First-principles data

When MgZnO2 (magnesium zinc oxide) (#156) (P3m1 order with 12% unlike pairs) is calculated with AM05 (remark: doubtful: it includes the strain energy of another functional's geometry), the E_rel (reference: P3m1 ordering, 38% unlike pairs) is 3.368 meV atom⁻¹.